Calculated properties

According to SevenNet-l3i5 (machine-learned potential), Cr2InMo3V6 (Immm, orthorhombic) has a shear modulus (Hill average) of 44.50 GPa, a Young's modulus (Hill average) of 125.3 GPa, a highest zone-centre vibration of the computed cell of 289.7 cm⁻¹, an energy of mixing from V6Cr5In and V6Mo5In in the Immm structure of -21.09 meV/atom, a Poisson's ratio (Hill average) of 0.408 and a longitudinal speed of sound in a polycrystal of 6.055 km/s.
At the PBEsol level, Al2InNP2 (Imm2, orthorhombic) shows a shear modulus (Hill average) of 48.89 GPa, a Young's modulus (Hill average) of 126.1 GPa, a Poisson's ratio (Hill average) of 0.290, a longitudinal speed of sound in a polycrystal of 6.656 km/s, a transverse speed of sound in a polycrystal of 3.622 km/s and an elastic Debye temperature of 457.5 K.
At the PET-OMat-S (machine-learned potential) level, HgMg2ZnTe4 (Pmm2) shows a shear modulus (Hill average) of 14.27 GPa, a Young's modulus (Hill average) of 37.75 GPa, a highest zone-centre vibration of the computed cell of 250.7 cm⁻¹, an energy of mixing from HgZn3Te4 and HgMg3Te4 in the Pmm2 structure of 6.791 meV/atom, a Poisson's ratio (Hill average) of 0.323 and a longitudinal speed of sound in a polycrystal of 3.281 km/s.
At the MACE-MPA-0+D3(BJ) (machine-learned potential) level, ClCsK2O (P4/mbm, tetragonal) shows a shear modulus (Hill average) of 11.98 GPa, a Young's modulus (Hill average) of 30.89 GPa, an elastic constant C11 of 44.50 GPa, an elastic constant C12 of 16.08 GPa, an elastic constant C13 of 12.13 GPa and an elastic constant C33 of 50.27 GPa.
According to MACE-MPA-0 (machine-learned potential), NbTi5Zn6 (Immm, orthorhombic) has a shear modulus (Hill average) of 54.70 GPa, a Young's modulus (Hill average) of 143.2 GPa, a Poisson's ratio (Hill average) of 0.309, a longitudinal speed of sound in a polycrystal of 5.557 km/s, a transverse speed of sound in a polycrystal of 2.923 km/s and an elastic Debye temperature of 389.0 K.
At the MACE-MPA-0 (machine-learned potential) level, Ag3AuHg4S4 (P-1) shows a shear modulus (Hill average) of 4.92 GPa, a Young's modulus (Hill average) of 13.53 GPa, a highest zone-centre vibration of the computed cell of 323.0 cm⁻¹, a Poisson's ratio (Hill average) of 0.376, a longitudinal speed of sound in a polycrystal of 1.799 km/s and a transverse speed of sound in a polycrystal of 0.802 km/s.
At the PET-OMat-S (machine-learned potential) level, AgBaGa3 (I4mm, tetragonal) shows a shear modulus (Hill average) of 22.57 GPa, a Young's modulus (Hill average) of 57.72 GPa, an elastic constant C11 of 73.52 GPa, an elastic constant C12 of 21.39 GPa, an elastic constant C13 of 31.90 GPa and an elastic constant C33 of 75.27 GPa.
According to PET-OMat-S (machine-learned potential), Zr4GeSi (P4/mcc) has a shear modulus (Hill average) of 86.92 GPa, a Young's modulus (Hill average) of 210.5 GPa, an elastic constant C11 of 220.3 GPa, an elastic constant C12 of 65.37 GPa, an elastic constant C13 of 72.05 GPa and an elastic constant C33 of 232.3 GPa.
At the MACE-MPA-0 (machine-learned potential) level, ordered LaCuAl1.5Ga1.5 (C2, monoclinic) shows a shear modulus (Hill average) of 49.62 GPa, a Young's modulus (Hill average) of 121.8 GPa, a highest zone-centre vibration of the computed cell of 293.3 cm⁻¹, an energy of mixing from LaCuGa3 and LaCuAl3 in the I4mm structure of -28.68 meV/atom, a Poisson's ratio (Hill average) of 0.227 and a longitudinal speed of sound in a polycrystal of 4.876 km/s.
At the EAM (force field) level, AlCu3Ni4 (I4/mmm, tetragonal) (remark: doubtful: it relaxed to a cell whose proportions differ from the given one's by over 8%) shows a shear modulus (Hill average) of 52.31 GPa, a Young's modulus (Hill average) of 135.4 GPa, an elastic constant C11 of 152.9 GPa, an elastic constant C12 of 93.20 GPa, an elastic constant C13 of 89.64 GPa and an elastic constant C33 of 139.6 GPa.
At the PET-MAD-S 1.6 (machine-learned potential) level, AgSnSb (Pbca) shows a shear modulus (Hill average) of 10.59 GPa, a Young's modulus (Hill average) of 30.10 GPa, a highest zone-centre vibration of the computed cell of 156.1 cm⁻¹, a Poisson's ratio (Hill average) of 0.421, a longitudinal speed of sound in a polycrystal of 3.192 km/s and a transverse speed of sound in a polycrystal of 1.176 km/s.
At the PET-OMAD-S (machine-learned potential) level, Ga2InB3AsSb5 (Pmm2) shows a shear modulus (Hill average) of 35.14 GPa, a Young's modulus (Hill average) of 90.13 GPa, a highest zone-centre vibration of the computed cell of 518.9 cm⁻¹, an energy of mixing from Ga2B4AsSb5 and Ga2In4AsSb5 in the Pmm2 structure of 95.51 meV/atom, a Poisson's ratio (Hill average) of 0.282 and a Vickers hardness (empirical estimate) of 5.306 GPa.